{"formula": "a shorted capacitor of tetragonal (P4mm) KNbO3 (001) between Ni-ended NiAl(001) electrodes", "case": "16 cation planes thick, ending in NbO2 below and KO above, CsCl-type NiAl strained to fit the film, abrupt single-domain model, polarized toward the top interface, reached by spontaneous reversal from the opposite polarity, planes counted from the interface that the polarization points away from", "xc": "r²SCAN+rVV10", "remark": "not checked against measurements", "layer-projected DOS at the Fermi energy, cation layer 13 [per eV per cation]": 0.0085, "layer-projected DOS at the Fermi energy, cation layer 14 [per eV per cation]": 0.00091, "layer-projected DOS at the Fermi energy, cation layer 15 [per eV per cation]": 0.15, "layer-projected DOS at the Fermi energy, cation layer 16 [per eV per cation]": 0.026}